Compound & Space group & Theory & net magnetization [μ_B/atom] \\
\hline
MnSi₂ & I4/mmm, #139 & r2SCAN & 0.00 \\